| Formula | Space group | System | Method | Remark | Surface energy [J/m²] |
|---|---|---|---|---|---|
| CaRhSi | P4/nmm, #129 | (100) slab, 6.1 Å film | PBEsol | - | 1.3 |
| CuGaO3SSr2 | P4/nmm, #129 | (100) slab, 5.8 Å film | PBEsol | - | 1.0 |
| AlCa2Rh | R3m, #160 | (11-20) slab, 6.3 Å film | PBEsol | - | 0.9 |
| LaVO4 | I41/a | (001) surface, 14.8 Å film | LDA | doubtful: it includes the strain energy of another functional's geometry | 0.8 |
| TiAu3Zn3 | R-3 | (10-11) surface, 11.0 Å film | MACE-MPA-0 (machine-learned potential) | - | 0.7 |
| Al2Ga3InN6 | C2, #5 | (100) slab, 9.6 Å film | r²SCAN+D3(BJ) | doubtful: it includes the strain energy of another functional's geometry | 2.4 |
| Sc5Ir4Ga | P4/mmm | (110) surface, 6.8 Å film | r²SCAN+SOC | doubtful: it includes the strain energy of another functional's geometry | 1.8 |
| IrYZn | Cmcm, #63 | (100) slab, 8.3 Å film | LDA | doubtful: it includes the strain energy of another functional's geometry | 1.9 |